In3AlGaBP6 [Cm, No. 8] was studied in PBEsol (remark: doubtful: the cell and its end members may not have kept one structure), where its energy of mixing from GaAl4BP6 and GaIn4BP6 in the Cm structure equals -15.85 meV/atom.